Simulation summary

At the r2SCAN+rVV10, harmonic level, zinc-blende ZnS in F-43m shows a one-dimensional root-mean-square displacement of zinc at 298 K from r2SCAN of 0.102 Å.

At the r2SCAN+rVV10, harmonic level, Bi4Sr3Zn2 in C2/m shows a one-dimensional root-mean-square displacement of zinc at 298 K from r2SCAN of 0.133 Å.

According to r2SCAN, harmonic, Ca5O6Zn in C2/m (element: Zn) has a one-dimensional root-mean-square displacement of zinc at 298 K from r2SCAN of 0.151 Å.